compound & space group & theory & energy below which phonons contribute half of the electrical resistivity at 77 K [meV] \\
\hline
WSi & P4/nmm & PBEsol+SOC & 19 \\
CaNb2Ru3 & P4/mmm, #123 & r2SCAN & 17 \\
Rb2Au3 & Immm & PBEsol+SOC & 6.5 \\
Zr2CN & P4/mmm, #123 & r2SCAN & 21 \\
Y3AlC3 & Pmma, #51 & r2SCAN & 15 \\
Hf2Zn & I4/mmm, #139 & r2SCAN & 11 \\
Sc2Ga2Te & R-3m, #166 & r2SCAN & 17 \\
β-Nb2C & P-31m, #162 & r2SCAN & 20 \\
TiP-type ZrAs & - & r2SCAN & 17 \\
CsCl-type RuSi & Pm-3m, #221 & r2SCAN & 13 \\
HfNi2Si2 & I4/mmm, #139 & r2SCAN & 15 \\
Ta8W & I4/mmm, #139 & PBEsol+SOC & 13 \\
Ti2NbSi2 & P4/mbm & r2SCAN & 22 \\
Cr3Si-type Mo3Sn & - & PBEsol+SOC & 18 \\
SrIrGe3 & I4mm, #107 & PBEsol+SOC & 12 \\
Ti8ON7 & Fm-3m, #225 & r2SCAN & 25 \\
ZrW2 & Fd-3m & r2SCAN & 18 \\
C15 YIr2 & - & PBEsol+SOC & 11 \\
ordered IrGa0.5Al0.5 & P4/mmm, #123 & PBEsol+SOC & 10 \\
Nb3S4 & P63/m, #176 & r2SCAN & 14 \\
TaW3 & Fm-3m, #225 & PBEsol+SOC & 20 \\
Y2RuAl4Ge2 & I4/mmm & r2SCAN & 17 \\
WC-type RuB & - & r2SCAN & 28 \\
L12 LaPd3 & - & r2SCAN & 11 \\